InSc2YN4(100) slab [I-4m2, tetragonal], slab thickness = 4.6 Å by PBE => electron affinity 2.6 eV